Calculated properties

- MnAl (space group Pm3̄m, cubic), same cell size and shape as MnRh: PBEsol DOS within ~0.2 eV of E_F 1.054 states/eV per atom, mean carrier speed at the Fermi energy 2.480 10⁵ m/s, spin polarization near the Fermi level -69.23 %, maximum site-projected spin moment 1.952 μB; vs measured: unstrained MnAl (τ, P4/mmm): ordered moment = 1.94 μB (for Mn)
- PtNi₅ (space group Pmmm, orthorhombic): r2SCAN DOS within ~0.2 eV of E_F 1.236 states/eV per atom, spin polarization near the Fermi level -73.12 %, maximum site-projected spin moment 0.807 μB
- HfN (space group P6₃/mmc, hexagonal), same cell size and shape as NbN: r²SCAN+rVV10 DOS within ~0.2 eV of E_F 0.279 states/eV per atom, mean carrier speed at the Fermi energy 5.626 10⁵ m/s
- Si₄C (space group C2/m, monoclinic), at p = 9 GPa: TPSS DOS within ~0.2 eV of E_F 0.090 states/eV per atom
- Ag2Zn (space group I4/mmm): PBEsol DOS within ~0.2 eV of E_F 0.290 states/eV per atom, mean carrier speed at the Fermi energy 11.41 10⁵ m/s
- Li₂MgSn (space group Fm3̄m, cubic): PBEsol DOS within ~0.2 eV of E_F 0.224 states/eV per atom, mean carrier speed at the Fermi energy 8.154 10⁵ m/s
- Sr₂CoWO₆ (space group I4/m, tetragonal): BLYP (remark: doubtful) DOS within ~0.2 eV of E_F 0.460 states/eV per atom, spin polarization near the Fermi level -92.69 %
- ThRu2Ge2 (space group I4/mmm): AM05 DOS within ~0.2 eV of E_F 0.486 states/eV per atom